* 3C polytype of SiC (F-43m) in which antimony substitutes for 1.56% of the silicon atoms (7.6×10²⁰ dopants per cm³), periodic dopants in charge state q = 0, undoped lattice parameters from r2SCAN, w/o SOC: TASK on r2SCAN geometries (remark: not checked against measurements) ΔE_V on doping (host-core aligned) -0.032 eV, spectral weight P_Km(k) of the valence band edge state 99 %, Sb contribution to the valence band maximum 0.6 %, CBM shift upon doping, with host-core alignment -0.062 eV, spectral weight retained by the conduction band edge 99 %, projection of the CBM state onto Sb 4.6 %
* first transition state in the aqueous cleavage of the Si-O bond of Si(OH)-O at a corner of the cage Si4O6, whose other corners bear H (a cluster model of SiO2) by water, 3 further explicit waters, in pure water, associative path; at this point: Si-O forms: ωB97M-V/SMD//B3LYP-D4 bond order (Wiberg) of the Si–O linkage to the departing fragment 0.66, intrinsic atomic orbital (IAO) charge on the Si center 1.89 e, charge of the departing O atom in the intrinsic atomic orbital basis -1.01 e, Wiberg bond order of the Si–O bond being formed 0.21
* clean (110) surface of tungsten, reaction HfCp(NMe2)3 → C11H22HfN3* + H* (by C-H scission; HfCp(NMe2)3 = (cyclopentadienyl)tris(dimethylamido)hafnium) at a full inhibitor layer of methanesulfonic acid (bound by MeSO3H → CH3SO3* + ½ H2; 6.1 per nm²), 1.48 nm² supercell, gas pressure 10 Pa: transition-state theory on optB88-vdW//r2SCAN+rVV10 (remark: not checked against measurements; a product has no bond to the surface, and might desorb; an inhibitor lifts off the surface, over an unknown barrier; an unconfirmed saddle; includes a rearrangement of the surface; the inhibitors move aside, over an unknown barrier; with estimated vibrations) base-10 logarithm of the reverse rate coefficient in s⁻¹ at 250 °C 5.5
* amorphous SiO2 bearing 4.1 OH groups per square nanometer, N atom (in a molecule with no bond to the surface; bonded to 2 C and Si; accepting an H bond from O; one of 2 alike) of intact adsorbed SiH(NMe2)3, adsorbate coverage of 0.69 per nm²: PBEsol ΔSCF on r2SCAN+rVV10 geometries (remark: its lab check passed, but had no case like this; one small patch, and a learned potential made the glass; the surface is metastable, as it has a lower form) N 1s XPS binding energy referred to the vacuum level of the surface before adsorption and calibrated to a single measured peak 404.47 eV
* ZrCp(NMe2)3 adsorbed on bare Pt(111), adsorbed as the whole molecule, 0.94 per square nanometre: r2SCAN+rVV10 (remark: this method missed its lab check) adsorbate binding energy E_b (more negative = stronger binding) -3.63 eV
* fragmentation of adsorbed SiHOH into OH and SiH adspecies on Si-terminated Mo5Si3(110): RPBE//rev-vdW-DF2 (remark: not checked against measurements) reaction energy relative to isolated adsorbed species, without coadsorbate interactions 0.23 eV
* an adatom of O on free-standing monolayer GaS: r2SCAN+rVV10 (remark: the same atoms are lower as another defect; not checked against measurements) E_form (neutral, from O2 gas) -0.16 eV
* silicon-I, substitutional Pd, spin-polarized, total moment 0 μB at charge state +2 and 1 μB at charge state +1: DD-r2SCAN (remark: such values missed their lab check) lattice relaxation energy in charge state +2, starting from the relaxed structure of charge state +1 0.12 eV, Huang-Rhys parameter for charge state +2, from the relaxed geometry of charge state +1 7.5, effective mode energy in charge state +2, one-dimensional +2/+1 configuration coordinate 15 meV, lattice relaxation energy in charge state +1, starting from the relaxed structure of charge state +2 0.13 eV, Huang-Rhys parameter for charge state +1, from the relaxed geometry of charge state +2 8.1, effective mode energy in charge state +1, one-dimensional +2/+1 configuration coordinate 16 meV